DFT results

1. Ti₄IrNi₃ [No. 166], under biaxial strain of -1.6% in the (0001) plane: PBEsol N(E) within ~0.2 eV of EF 1.165 states/eV per atom, elastic strain energy 5.760 meV per atom, half-trace of the in-plane stress tensor (compression negative) -4.436 GPa
2. ScAgSi₂ [No. 129]: HSE06 N(E) within ~0.2 eV of EF 0.382 states/eV per atom
3. MgPd₆Ga [No. 123]: AM05 N(E) within ~0.2 eV of EF 0.966 states/eV per atom
4. LiMnI₄ [No. 10]: PBEsol+SOC N(E) within ~0.2 eV of EF 0.422 states/eV per atom, largest local magnetic moment (spin contribution) 3.882 Bohr magnetons, maximum magnitude of the site-projected orbital moment 0.098 Bohr magnetons
5. ordered Hf₁.₅Zr₁.₅N [No. 155]: N12 N(E) within ~0.2 eV of EF 0.755 states/eV per atom
6. Ta₃WB₃ [No. 160], constrained to the Ta₃WC₃ lattice: TASK N(E) within ~0.2 eV of EF 0.337 states/eV per atom
7. TiZr₂C₂ [No. 71], under biaxial strain of +1% in the (001) plane: HSE06 N(E) within ~0.2 eV of EF 0.394 states/eV per atom, elastic strain energy 3.847 meV per atom, half-trace of the in-plane stress tensor (compression negative) 4.206 GPa
8. Ge3Si3C2 [Pm]: HSE06 N(E) within ~0.2 eV of EF 0.072 states/eV per atom